Q: What does rVV10 give for Sn<sub>2</sub>Zr<sub>3</sub>S<sub>5</sub>Se<sub>5</sub> (P3m1, no. 156)?
A: The theoretical lowest direct band-gap energy E<sub>dir</sub> is 0.917 eV.

Q: What does DFT-r2SCAN give for In4GaP2Sb3 (R3m) (+1.6% biaxial strain in the (0001) plane)?
A: The minimum optical phonon frequency ω<sub>min</sub> at the Γ point (imaginary modes negative) is 28.70 cm-1.